First-principles data

transition-state theory on ωB97M-V//r2SCAN+rVV10 run on α-cristobalite SiO2(101) with 4.9 Cl per nm², reaction Mo(CO)6 → Mo(CO)5* + CO, 1.63 nm² cell, gas at 10 Pa (remark: r2SCAN+rVV10 missed its lab check on sticking probabilities) finished: log10 of the net rate per site in s⁻¹, ignoring competing reactions (150 °C) = -10.1, log10 of the net rate per site in s⁻¹, ignoring competing reactions (250 °C) = -8.0, log10 of the net rate per site in s⁻¹, ignoring competing reactions (350 °C) = -6.5, log10 of the net rate per site in s⁻¹, ignoring competing reactions (450 °C) = -5.4